Simulation summary

| Crystal | System | Method | Remark | ΔE_bulk of the parent phase relative to the m-phase (P21/c) [meV per cation] |
|---|---|---|---|---|
| a free-standing (100) film of 8 cation layers cut from tetragonal (P42/nmc) ZrO2 | indexed on a 3.6 × 3.6 × 5.2 Å cell, bare | r2SCAN on r2SCAN+rVV10 geometries | not checked against measurements | 79.8 |
| substrate-free HfO₂ film 5 cation layers thick, cut parallel to the (011) plane of the non-polar Pbcn crystal | hkl relative to a 4.9 Å × 5.7 Å × 5.2 Å cell, unpassivated | r2SCAN on r2SCAN+rVV10 geometries | not checked against measurements | 92.7 |
| unsupported (101) nanosheet comprising 3 cationic layers of t-Hf₀.₅Zr₀.₅O₂ (P42/nmc) | Miller indices referred to a 3.6 × 3.6 × 5.2 Å cell, alternating Hf and Zr planes, 4 O each replaced by 2 F per surface per 45 Å² cell | r2SCAN on r2SCAN+rVV10 geometries | not checked against measurements | 114.1 |